Formula & System & Method & Remark & Reaction energy with each species adsorbed separately [eV] \\
\hline
dissociation step *Mo(C6H6)(CO)3 → *Mo(C6H6)(CO)2 + *CO on O/Mo(110) with 11.4 O atoms per nm² already on the surface & 1.75 nm² cell & r2SCAN+rVV10//rev-vdW-DF2 & this method puts whole depositions too far uphill; the layer rearranges into a higher form than its reference, and a lower one may exist; the layer has a lower arrangement that the search missed & -1.19 \\